DFT results

Q: What does RPBE + transition-state theory with r²SCAN vibrations give for Rh2Si (Pnma, #62) (stoichiometric crystal) (remark: the same calculation in r2SCAN missed its lab check on diffusion in compounds; a lower path may exist)?
A: The Ea of Rh net-transport diffusivity (not tracer) at 300 °C, ∥ c is 2.72 eV, the log10 D_Rh (cm²/s) at 100 °C, ∥ c, net transport, not tracer is -37.3, the log10 D_Rh (cm²/s) at 300 °C, ∥ c, net transport, not tracer is -24.4 and the log10 D_Rh (cm²/s) at 400 °C, ∥ c, net transport, not tracer is -20.9.